{"formula": "PtAl₄Sn", "sg": "P4/mmm", "xc": "optB88-vdW", "D(E) averaged from about 0.2 eV below to about 0.2 eV above EF [states/eV per atom]": 0.279}
{"formula": "BaZnGaSi₂", "sg": "I4̄m2", "xc": "HSE03", "D(E) averaged from about 0.2 eV below to about 0.2 eV above EF [states/eV per atom]": 0.177}